{"compound": "hydrogen transfer to the surface (Si2H6* → SiH3SiH2* + H*) on Si-terminated NbSi2(10-12) with an initial Si adatom density of 13.7 nm⁻²", "system": "slab area 1.53 × 10⁻¹⁴ cm² per cell", "method": "harmonic transition-state theory on optB88-vdW//rev-vdW-DF2", "remark": "the same calculation in rev-vdW-DF2 missed its lab check on clean surfaces' barriers; the layer has a lower arrangement that the search missed", "log10 of the forward rate constant in s⁻¹ (200 °C)": 4.2, "log10 of the forward rate constant in s⁻¹ (300 °C)": 5.5, "log10 of the forward rate constant in s⁻¹ (400 °C)": 6.4, "log10 of the backward rate constant in s⁻¹ (300 °C, per site at unit coverages)": -2.3, "log10 of the reaction probability per collision from the gas (300 °C)": -5.1}
{"compound": "clean (11-20) AlN", "system": "neutral Zn atom on Al's site, simulation box cross-sectional area: 1.07 nm2", "method": "RPBE//r²SCAN+rVV10", "remark": "r2SCAN+rVV10 missed its lab check", "segregation energy from the fifth atomic layer to the top atomic layer (negative if favourable) [eV]": -1.02, "segregation energy from the fifth atomic layer to the second atomic layer (negative if favourable) [eV]": -0.09, "segregation energy from the fifth atomic layer to the third atomic layer (negative if favourable) [eV]": -0.11, "segregation energy from the fifth atomic layer to the fourth atomic layer (negative if favourable) [eV]": 0.08}
{"compound": "an antiparallel bilayer of GaSe-type AlSe on HfSe2 in AbC CbbC stacking", "system": "sites lettered from the bottom, anions in capitals, strained to a common lattice", "method": "rev-vdW-DF2", "remark": "not checked against measurements; sensitive to the choice of valence shells", "energy relative to AbC AccA stacking [meV per unit cell]": 73.06, "interlayer spacing between the facing atomic planes [Å]": 3.730}
{"compound": "isolated Co adatom on Cu(111) with 25% Bi in the top layer", "method": "r²SCAN+rVV10", "remark": "the added element's arrangement is assumed", "distance to the nearest Cu atom (at the easiest hop's saddle) [Å]": 2.24, "height above the clean surface's outermost atom (at the easiest hop's saddle) [Å]": 0.92, "Bader charge (at the easiest hop's saddle) [e]": 0.23, "magnitude of its Hirshfeld spin moment (at the easiest hop's saddle) [μB]": 2.04}
{"compound": "orthorhombic Sb2Se3", "space_group": "Pnma", "system": "interstitial K", "method": "DFT-HSE06", "remark": "this charge state isn't settled", "distance from the K atom to its nearest neighbour, Se (charge -1) [Å]": 3.01}
{"compound": "zincblende silicon carbide", "system": "point defect Cu(Si), overall spin moment 2 μB when the defect charge is -1, 1 μB when it is -2", "method": "HISS", "remark": "the spin is unsure; this method missed its lab check", "transition level above valence band (-1/-2) [eV]": 2.18, "transition level below conduction band (-1/-2) [eV]": 0.58}
{"compound": "HfZrO4", "space_group": "Pc", "system": "Co on Hf's site, polar orthorhombic phase, Hf and Zr in alternate (001) planes, charge +1, spin 1, about C1 symmetry, nucleus: O with 1 Co at 1.89 Å, 1 Zr at 2.48 Å and 1 Hf at 2.55 Å, 1.89 Å from the atom with the most spin", "method": "DFT-HSE06", "remark": "a lower, rearranged state exists; the ground state is unsure", "isotropic ¹⁷O hyperfine coupling a [MHz]": -29.6, "axial ¹⁷O hyperfine coupling b (A∥ = a + 2b) [MHz]": -64.0, "quadrupole coupling eQVzz/h of ¹⁷O [MHz]": -12.6, "field-gradient asymmetry η": 0.72, "net spin on the atom (in its Voronoi cell) [electrons]": 0.871, "net s spin on the atom (in its PAW sphere) [electrons]": 0.013}
{"compound": "amorphous SiO2 slab bearing 4.1 OH per square nanometer of surface", "system": "band of the bend of OH bonded to Si (mixed with the motion of the slab's own bonds; the higher in wavenumber of 2 such; one mode per cell) at the reacting site before the step O-H* + Si(nPr)Cl3 → O-Si(nPr)Cl2* + HCl, computational cell 1.5 nm² in area", "method": "DFT-PBEsol", "remark": "not checked against measurements; one small patch, and a learned potential made the glass; less sure, as it couples to atoms that were held; rough, from few k-points", "infrared intensity (per cell, summed over both in-plane directions) [km/mol]": 280}
{"compound": "dissociation of adsorbed Ni(CH2CHCH2)2 into adsorbed Ni(CH2CHCH2)(CH2CHCH) and adsorbed H on Ni-terminated δ-Ni2Si(100), axes ordered b < a < c, at a CH3 precoverage of 6.7 nm⁻²", "system": "slab area 1.05 × 10⁻¹⁴ cm² per cell", "method": "RPBE//rev-vdW-DF2", "remark": "the surface itself rearranges; the layer rearranges into a higher form than its reference, and a lower one may exist; getting through the layer probably has a higher barrier", "energy of the transition state relative to the gas-phase reactant [eV]": 2.55}
{"compound": "A-type lanthana", "system": "Ge(La)-H(i) pair, charge state +2", "method": "DFT-r2SCAN", "Bader charge of La (one atom 4.0 Å from the defect's centre) [e]": 2.10, "Bader charge of La (one atom 4.6 Å from the defect's centre) [e]": 2.11, "Bader charge of La (mean over 2 atoms 4.7 Å from the defect's centre) [e]": 2.12}
{"compound": "In-Ga-Zn oxide (amorphous, 10:1:1 metal atomic ratio)", "system": "O atom (bonded to 4 In; 3.15 Å from the defect) at interstitial H (charge -1; as a hydroxyl; nearest metals In at 2.6 Å, In at 2.6 Å, In at 2.7 Å, In at 2.8 Å and In at 3.1 Å)", "method": "DFT-r2SCAN", "remark": "not checked against measurements; a learned potential made the glass; it may ionize in a larger cell; metals trap two of the electrons, and in HSE06 such forms are almost never as stable as charge +1; without the cell's charged background, about 0.2 eV higher per unit of positive charge; with the core hole its sign may differ", "initial-state O 1s binding-energy shift (relative to its element's mean in the defect-free film) [eV]": 0.55, "initial-state O 1s binding-energy shift (relative to the same atom without the defect) [eV]": -0.09}
{"compound": "amorphous Ga-Zn oxide (Ga:Zn = 1:1)", "system": "Ga atom (bonded to 4 O; 3.78 Å from the defect) at an O vacancy holding two H (charge 0; as two H on metals; the missing O was bonded to 2 Ga and 1 Zn; nearest metals Ga at 1.7 Å, Ga at 2.0 Å, Zn at 2.4 Å, Zn at 3.0 Å and Zn at 3.3 Å)", "method": "DFT-r2SCAN", "remark": "such values missed their lab check; a learned potential made the glass; the sign means little, as η is near 1", "quadrupole coupling C_Q of ⁷¹Ga [MHz]": 12.8, "field-gradient asymmetry η": 0.94}
{"compound": "VN (vanadium mononitride)", "space_group": "No. 187", "system": "interstitial Cl diffusion, ground state Cl_N with the N atom pushed out, slow direction lying in (001)", "method": "r²SCAN+rVV10 + harmonic transition-state theory on rescaled r²SCAN geometries and vibrations", "remark": "not checked against measurements; the lowest interstitial has a host atom off its site, which may take a high barrier to reach; in the undisturbed crystal it would dissolve less, bind to vacancies much more strongly and perhaps move faster; the small cell strains the interstitial, raising its energy; the small cell strains the saddle, raising its energy; one saddle of the network is mostly a move of host atoms, with an assumed prefactor; a lower path may have been missed; most of the impurity would be trapped at vacancies, so a measured diffusivity would be lower", "log10 of the diffusivity in m²/s (100 °C)": -77.2, "log10 of the diffusivity in m²/s (400 °C)": -45.7, "log10 of the diffusivity in m²/s (800 °C)": -31.1, "activation energy of diffusion (Arrhenius slope at 400 °C) [eV]": 5.23, "log10 of the diffusion prefactor D0 in m²/s (400 °C)": -6.6}
{"compound": "CHF3 adsorbed on aminated monoclinic HfO2(001), with 3.8 bridging NH2 and 3.8 bridging OH per nm²", "system": "intact molecule, surface coverage 0.95 nm^-2", "method": "r²SCAN+rVV10", "remark": "the surface is metastable, as it has a lower form", "net Bader charge on the adsorbate [e]": -0.03, "vacuum level shift on adsorption [eV]": 0.15}
{"compound": "the reaction SiHCl3* → SiCl3* + H* on Si-terminated MnP-type RhSi(011) (axes b < a < c) precovered with 10.1 F per nm²", "system": "1.58 nm² cell", "method": "r²SCAN+rVV10//rev-vdW-DF2", "remark": "the same calculation in rev-vdW-DF2 missed its lab check on clean surfaces' barriers; the surface itself rearranges; the layer rearranges into a lower form than its reference; the layer has a lower arrangement that the search missed; counts from the reactant's rearranged layer; the top may be too high, as its layer is in a higher form than the reactant's; may include a further rebuilding of the surface", "activation barrier from the adsorbed reactant [eV]": 0.63}
{"compound": "amorphous Ga-Zn-O with Ga:Zn = 2:1", "system": "48 Ga atoms, pristine, quenched model 6", "method": "HSE06 on r²SCAN geometries", "remark": "such values missed their lab check; a learned potential made the glass", "mean size of the quadrupole coupling C_Q of ⁷¹Ga (over all) [MHz]": 17.0, "mean size of the quadrupole coupling C_Q of ⁷¹Ga (over the 39 bonded to 4 O) [MHz]": 17.7, "mean size of the quadrupole coupling C_Q of ⁷¹Ga (over the 8 bonded to 5 O) [MHz]": 13.1}
{"compound": "amorphous Ga2O3", "system": "O atom (bonded to 3 Ga at 1.87 to 1.92 Å) (the lower in coupling of 2 such), defect-free, quenched sample 8", "method": "DFT-r2SCAN", "remark": "such values missed their lab check; a learned potential made the glass", "quadrupole coupling C_Q of ¹⁷O [MHz]": 4.01, "field-gradient asymmetry η": 0.07}
{"compound": "Al0.25Ga0.75N capped with SiO2 on its polar surfaces", "system": "Ga atom (bonded to 3 N at 2.01 to 2.03 Å; 0.0 Å from the defect's centre; 0.5 Å into the Al0.25Ga0.75N from the interface at the metal face (0001) of Al0.25Ga0.75N) at a Ga dangling bond (backed by three N) (charge 0; spin moment 1 μB; 0.5 Å into the Al0.25Ga0.75N from the interface at the metal face (0001) of Al0.25Ga0.75N) in a stack", "method": "PBEsol ΔSCF on HSE06 geometries", "remark": "atoms' shifts narrowly missed their lab check; one small model of the interface", "initial-state part of the Ga 2p shift (relative to the same atom without the defect) [eV]": 0.27, "final-state (screening) part of the Ga 2p shift (relative to the same atom without the defect) [eV]": -0.18}
{"compound": "CH3C(CH)NH2* → CH2C(CH)NH2* + H*, Al/Cu-terminated θ-CuAl2(101)", "method": "harmonic transition-state theory on optB88-vdW//rev-vdW-DF2", "remark": "the same calculation in rev-vdW-DF2 missed its lab check on barriers; the surface itself rearranges", "log10 of the backward rate constant in s⁻¹ (300 °C, per site at unit coverages)": 6.4}
{"compound": "single O vacancy in the near-interface region of an amorphous SiO2/(-201)-oriented β-Ga2O3 structure", "system": "6.1 Å into the β-Ga2O3 from interface 1, total charge 0, reaction: the O vacancy + H2 → 2 H on its cations", "method": "HISS", "remark": "one path at one site in one model; the H2 is bound to the site; not checked against measurements", "forward barrier [eV]": 0.06, "reverse barrier [eV]": 2.04, "reaction energy (final less initial state) [eV]": -1.98}
{"compound": "reaction between adsorbed H2O and one oxygen adatom forming 2 surface-bound OH species on the (100) face of iridium", "method": "optB88-vdW//rev-vdW-DF2", "remark": "the same calculation in rev-vdW-DF2 missed its lab check; a lower minimum lies just before the saddle; the top lies below the separated reactants or products", "activation barrier from the separately adsorbed reactants [eV]": -0.15}
{"compound": "sapphire (aluminum oxide)", "system": "point defect Ag(Al), charge 0, spin 1, about C3 symmetry, nucleus: Al with 6 O at 1.82 to 1.99 Å, 3.25 Å from the atom with the most spin, mean of 3 alike", "method": "r²SCAN on HSE06 geometries", "remark": "the isotropic part lacks core polarization", "isotropic ²⁷Al hyperfine coupling a [MHz]": -2.82, "axial ²⁷Al hyperfine coupling b (A∥ = a + 2b) [MHz]": 0.37}
{"compound": "zinc-blende CdTe", "space_group": "F-43m", "system": "Pd on Cd's site", "method": "r²SCAN+rVV10 with HSE06 band edges", "remark": "spin-orbit coupling matters here, and is left out; less sure for a partly filled d or f shell; a charge may not be stable", "transition level above valence band (-1/-2) [eV]": 1.51, "transition level below conduction band (-1/-2) [eV]": 0.07}
{"compound": "N_O defect near the interface between amorphous SiO2 and the amorphous InGaZnO4 beneath it", "system": "6.3 Å into the a-InGaZnO4 from interface 2", "method": "TASK", "remark": "one site in one model; the glass itself may hold the carrier; includes a wider rearrangement of the stack; an unsure charge correction; its depth differs with its charge; the same calculation in HSE06 missed its lab check", "transition level above valence band of amorphous InGaZnO4 (+5/+3) [eV]": 0.97}
{"compound": "PtAl2 (platinum dialuminide)", "space_group": "No. 225", "system": "vacancy-mediated Cu diffusion, substituting for Al, as a complex with a vacant Al site", "method": "DFT-r2SCAN", "remark": "not checked against measurements", "solute-vacancy binding energy (positive if they attract) [eV]": -0.01}
{"compound": "gas-phase dissociative ionization e⁻ + W(CO)5(NMe3) → W(CO)4(NMe3)⁺ (rearranged) + CO + 2 e⁻", "method": "r²SCAN-D4//ωB97X-D3(BJ)", "remark": "not checked against measurements", "thermochemical threshold energy at 0 K [eV]": 9.13}
{"compound": "reaction CH3C(O)OOH + SiF2(OH)(CH2SiH3) → CH3COOH + SiF2(OH)(OCH2SiH3) in aqueous solution", "system": "un-ionized molecules at 1 M in pure water, without explicit solvation", "method": "ωB97M-V/SMD//B3LYP-D4", "remark": "checked against only a few measurements", "Gibbs energy of reaction at 25 °C [kJ/mol]": -299.4, "electronic energy of reaction [kJ/mol]": -306.3}
{"compound": "bixbyite indium(III) oxide", "system": "point defect Tc(In), In site in a shell of 6 O, mean radius 2.19 Å, charge states +3 and +2 with net moments of 1 μB and 2 μB respectively", "method": "DD-r²SCAN", "remark": "such values missed their lab check", "vertical emission energy if radiative (electron capture at charge +3) [eV]": 1.38, "vertical photoionization energy (electron release from charge +2) [eV]": 3.46}
{"compound": "In-Ga-Zn oxide (amorphous, 1:4:1 metal atomic ratio)", "system": "O atom (neighbours Ga at 1.85 Å (which has 4 O), Ga at 2.01 Å (5 O), In at 2.04 Å (6 O)), no defects, quench #7, broadening = 1 eV, energy calibrated to expt. ZnO peak", "method": "r²SCAN with a full core hole", "remark": "not checked against measurements; a learned potential made the glass", "peak cross-section of the O K-edge absorption (1st of 2 peaks) [Mb]": 0.96, "peak cross-section of the O K-edge absorption (2nd of 2 peaks) [Mb]": 0.92}
{"compound": "amorphous In-Zn-O with In:Zn = 5:1", "system": "O atom (bonded to 4 In; 3.04 Å from the defect) at an O vacancy (charge +2; the missing O was bonded to 3 In; nearest metals In at 1.9 Å, In at 2.1 Å, In at 3.0 Å, In at 3.6 Å and In at 3.7 Å)", "method": "HSE06 on r²SCAN geometries", "remark": "such values missed their lab check; a learned potential made the glass; includes a lasting rearrangement of the glass; the sign means little, as η is near 1", "quadrupole coupling C_Q of ¹⁷O [MHz]": -3.29}
{"compound": "amorphous InGaZnO4 slab bearing 6.9 OH per square nanometer of surface", "system": "band of the W-O stretch of O bonded to Ga and W (mixed with the Ga-O stretch of O bonded to Ga and W; one mode per cell) at the reacting site after the step O-H* + WF6 → O-WF5* + HF, computational cell 1.2 nm² in area", "method": "r²SCAN+rVV10", "remark": "such values missed their lab check in r2SCAN+rVV10; one small patch, and a learned potential made the glass; the product may have lower forms", "harmonic wavenumber [cm-1]": 873, "harmonic wavenumber with D in place of H [cm-1]": 875}
{"compound": "In-Ga-Zn oxide (amorphous, 1:1:4 metal atomic ratio)", "system": "Zn atom (bonded to 5 O; to 4 O without the defect; 2.74 Å from the defect) at interstitial H (charge -1; as H on metal; nearest metals Zn at 1.8 Å, Ga at 1.8 Å, Zn at 2.2 Å, Zn at 2.5 Å and Zn at 2.7 Å)", "method": "LAK on r²SCAN geometries", "remark": "such values missed their lab check; a learned potential made the glass; usually not the lowest form at this charge", "quadrupole coupling C_Q of ⁶⁷Zn [MHz]": -19.3}